1. La₂SeSF₂ in P4mm: r2SCAN distance between the nearest lanthanum and fluorine atoms 2.59 Å, distance between the nearest lanthanum and selenium atoms 3.01 Å, distance between the nearest lanthanum and sulfur atoms 3.03 Å
2. RbAuBrCl₂ in C2/m: r2SCAN+rVV10 me* (DOS) 1.4 m0, effective density of states for electrons at T = 300 K 4e+19 cm^-3, energy of the next conduction band above the lowest one 3.23 eV, hole effective mass 0.52 m0, density of states effective mass of holes 1.2 m0, Nv at 300 K 3.2e+19 cm^-3
3. NiMnV₄O₁₂ in C2: r2SCAN+U me* (17° from [101̄]) 3.3 m0, me* (15° from [101]) 9.0 m0, me*[010] 10 m0
4. Zr₅Ru₄Al in P4/mmm: r2SCAN unscreened free-carrier plasma energy ħω_p 2.53 eV, minimum Drude plasma frequency over polarization directions 1.82 eV, energy of the lowest plasmon mode 13.94 eV, percentage of solar radiation absorbed by an opaque slab 43 %, luminous transmittance of a 10 nm thick film 19 %, bandwidth of hyperbolic dispersion 0.00 eV